* intermetallic Ru5Pt4 (I4/mmm, no. 139): DFT-r2SCAN CIE 1976 lightness 90, a* 0.00, CIELAB yellow-blue coordinate b* 2, C*ab 2
* La2SeS (R-3m): r2SCAN+rVV10 CIE 1976 lightness 59, a* 28, CIELAB yellow-blue coordinate b* 17, C*ab 33
* Pd8Sb2As (C2/m, no. 12): DFT-r2SCAN CIE 1976 lightness 77, a* 1, CIELAB yellow-blue coordinate b* 6, C*ab 6
* Sc3Zr3FeSb2 (P-62m): DFT-r2SCAN CIE 1976 lightness 76, a* 0.00, CIELAB yellow-blue coordinate b* 5, C*ab 5
* intermetallic YbCu (Pnma, no. 62): DFT-r2SCAN CIE 1976 lightness 85, a* 0.00, CIELAB yellow-blue coordinate b* 5, C*ab 5
* Y6SbP3S2 (C2/m): DFT-r2SCAN CIE 1976 lightness 57, a* 0.00, CIELAB yellow-blue coordinate b* -7, C*ab 7
* ScHf2Si2 (P4/mbm): DFT-r2SCAN CIE 1976 lightness 76, a* -1, CIELAB yellow-blue coordinate b* 6, C*ab 6
* SrAmVO4 (strontium americium vanadium oxide) (I4mm, no. 107): r2SCAN+U CIE 1976 lightness 36, a* -4, CIELAB yellow-blue coordinate b* -13, C*ab 14
* intermetallic LaYPdAu (Amm2, no. 38): DFT-r2SCAN CIE 1976 lightness 74, a* -2, CIELAB yellow-blue coordinate b* 3, C*ab 4
* B82-Zr2Al: DFT-r2SCAN CIE 1976 lightness 77, a* 2, CIELAB yellow-blue coordinate b* -2, C*ab 2
* PbTaS2 (lead tantalum sulfide) (P63/mmc, no. 194): DFT-r2SCAN CIE 1976 lightness 67, a* 0.00, CIELAB yellow-blue coordinate b* -1, C*ab 1
* BaBiO3 (barium bismuth oxide) (C2/m, no. 12): DFT-r2SCAN CIE 1976 lightness 48, a* 15, CIELAB yellow-blue coordinate b* 11, C*ab 18
* intermetallic ScMgNiRh (F-43m, no. 216): DFT-r2SCAN CIE 1976 lightness 77, a* 4, CIELAB yellow-blue coordinate b* 18, C*ab 19
* intermetallic CaMg6Zn6 (Immm, no. 71): DFT-r2SCAN CIE 1976 lightness 91, a* 0.00, CIELAB yellow-blue coordinate b* 0.00, C*ab 0.00
* MnAl2Si (manganese aluminum silicide) (P63/mmc, no. 194): DFT-r2SCAN CIE 1976 lightness 68, a* 2, CIELAB yellow-blue coordinate b* -4, C*ab 5
* ThRu2SiC (Cmcm): DFT-r2SCAN CIE 1976 lightness 76, a* 0.00, CIELAB yellow-blue coordinate b* -1, C*ab 1